[r2SCAN+rVV10] amorphous SiO2 with 4.1 OH/nm², band of the symmetric Si-O stretch of OH bonded to Si (mixed with the motion of the slab's own bonds; one mode per cell) at the reacting site after the step O-H* + SiMe3Cl → O-SiMe3* + HCl, simulation cell of 1.5 nm² (remark: such values missed their lab check in r2SCAN+rVV10; one small patch, and a learned potential made the glass; the product may have lower forms): harm. freq. = 905 cm⁻¹
[rev-vdW-DF2//r2SCAN+rVV10] Rh(111) with 4.0 Cl per nm² on its terrace, etch step *RhCl + *Cl → RhCl2(g) (the Rh is an adatom, and takes Cl from the terrace), 0.99 nm² cell (remark: not checked against measurements; a higher saddle may lie on the way; its electronic state is in doubt; r2SCAN+rVV10's magnetism here may be an artefact): forward activation energy = 0.07 eV, energy barrier of the back reaction from the adsorbed products = 0.34 eV
[ωB97M-V//ωB97X-D3(BJ)] gaseous Ni(OAc), name: (acetato)nickel (remark: not checked against measurements; the double hybrid and the other functionals disagree): vertical electron affinity = 0.64 eV
[LAK on r2SCAN geometries] amorphous InGaZnO4 (a-InGaZnO4), O vacancy (charge +1; the missing O was bonded to 2 Ga and 1 Zn; nearest metals Ga at 1.7 Å, Zn at 1.9 Å, In at 2.8 Å, Ga at 2.8 Å and In at 3.4 Å) (remark: not checked against measurements; a learned potential made the glass; this form is never the stable one in HSE06): overall ESR hyperfine broadening from In, Ga and H nuclei (standard deviation σ) = 61.8 mT, rms EPR linewidth ΔB_rms (whole pattern, In, Ga and H hyperfine structure, top-contributing nucleus left out) = 15.6 mT, spin participation ratio (as a fraction of a cell of about 170 atoms) = 0.045
[r2SCAN+rVV10] amorphous HfAl2O5, reaction Al-O + H2O → Al-OH + H-O of one molecule with one Al-O bond, at one 1.77 Å bond picked as typical, with the attacked Al bonded to 4 O, and the leaving O to 2 Al and 1 Hf at angles of 113° and 142° to the bond, at the transition state (remark: a learned potential made the glass; other bonds change too; the attacked bond doesn't fully break; a higher saddle may lie on the way): Al–O distance (attacked atom to leaving atom) = 1.87 angstrom, separation between the Al under attack and the incoming molecule's O = 2.28 angstrom, distance d(O–H) between the molecule's O and the H being transferred = 1.29 angstrom, O···H distance (leaving atom to transferred atom) = 1.12 angstrom
[RPBE + transition-state theory with a kT/h prefactor] a Si dangling bond (backed by two Si and one O) near the interface of HfO2/SiO2 on Si(001), 0.6 Å into the Si from interface 1, the upper (001) face of Si against SiO2, total charge 0, reaction: Si-H → bare Si + H in a nearby bond (remark: one path at one site in one model; the products have a lower arrangement; the same calculation in HSE06 missed its lab check): log10 kr (s⁻¹, ZPE-corrected, T = 125 °C) = 5.8, log10 kr (s⁻¹, ZPE-corrected, T = 400 °C) = 9.0
[r²SCAN] Si dangling bond (backed by two O and one Ge) near the interface of SiO2 on Ge(001), 1.1 Å into the amorphous SiO2 from interface 2, total charge 0, reaction: Si-H → bare Si + H in a nearby bond (remark: one path at one site in one model; a route with other bond changes is lower; the same calculation in HSE06 missed its lab check): Ea (forward) = 3.32 eV, backward barrier = 0.94 eV
[TASK] Si vacancy near the interface of coherently strained Si0.5Ge0.5 on a Si(001) substrate, in the Si0.5Ge0.5, 7.7 Å away from interface 1, site bonded to 2 germanium and 2 silicon atoms (remark: one site in one model; the same calculation in HSE06 missed its lab check): Fermi level position above the Si0.5Ge0.5 VBM where the stable charge state changes between 0 and -1 = 0.27 eV, Fermi level position above the Si0.5Ge0.5 VBM where the stable charge state changes between -1 and -2 = 0.55 eV
[optB88-vdW//rev-vdW-DF2] NH2NH(ads) → NHNH(ads) + H(ads) on the Ru(0001) surface (remark: the same calculation in rev-vdW-DF2 missed its lab check): transition-state energy relative to the adsorbed reactant = 1.27 eV
[r2SCAN+rVV10] pristine W(110) surface, reaction ZnEt2 → ZnEt* + Et* (dissociative adsorption), surface supercell of 1.13 nm² (remark: this method missed its lab check on barriers; no saddle was found; the barrier from the intact adsorbed state is unknown): activation barrier from the start of the path = 0.00 eV
[r2SCAN+rVV10] 8-formula-unit SrTiO3 perovskite supercell with 3 Ca substituted for Sr, one special quasirandom structure relaxed to zero stress, space group Pm, pseudocubic a ≤ b ≤ c (remark: not checked against measurements; the perovskite cell's tilts and polarity may come from its cation order): average bond angle at anions shared by neighboring octahedra = 163.5 °
[r2SCAN ΔSCF on r2SCAN+rVV10 geometries] amorphous Al2O3 with 7.2 OH per nm², Br atom (bonded to Ti; one of 2 alike) of intact adsorbed TiBr4, coverage 0.90 per nm² (remark: its lab check passed, but had no case like this; one small patch, and a learned potential made the glass; the surface is metastable, as it has a lower form; partly dissociated, with a bond stretched by over 18%; a bond of the surface opens): EB(Br 3d5/2) (adsorbate-free surface E_vac = 0, calibrated to one experimental line) = 73.10 eV
[rev-vdW-DF2] MoOF4(ads) → MoOF3(ads) + F(ads) on the Mo(111) surface (remark: it probably has a faster way to split): length of the breaking Mo-F bond in the transition state = 2.53 angstrom, modulus of the imaginary harmonic frequency of the transition structure on a rigid slab = 126 cm⁻¹, Bader charge on the adsorbate in the transition state (net) = -2.23 e, ΔZPE‡ (forward) = -0.02 eV
[GGA-PBEsol] NaCl-type Al0.83Sc0.17N with Gd substituting 2.08% of the cations, σ = 0, single SQS configuration, Al39Sc8GdN48 (remark: the same calculation in r2SCAN+rVV10 missed its lab check): ΔE vs. wurtzite (B4) = 147.9 meV per formula unit
[HSE] orthorhombic zirconium dioxide (Pca2_1, #29), Zr-site vanadium, chemical potentials referenced to the elemental phases (remark: a hybrid suits this metal reservoir poorly; not checked against measurements): formation energy with the Fermi level at midgap = 3.56 eV, preferred defect charge q with the electron chemical potential at mid-gap = -1 e, formation energy E_f of the defect with charge +1 for a Fermi level at the top of the valence band = 1.89 eV, formation energy E_f of the defect with charge 0 for a Fermi level at the top of the valence band = 3.75 eV, formation energy E_f of the defect with charge -1 for a Fermi level at the top of the valence band = 6.33 eV, formation energy E_f of the defect with charge -2 for a Fermi level at the top of the valence band = 10.71 eV
[scalar-relativistic Hartree-Fock] isolated neutral Kr–I diatomic system, lowest state identified, spin-unrestricted SCF (remark: unlike r2SCAN's): twice the total spin projection (2S_z) at 0.35 Å = 3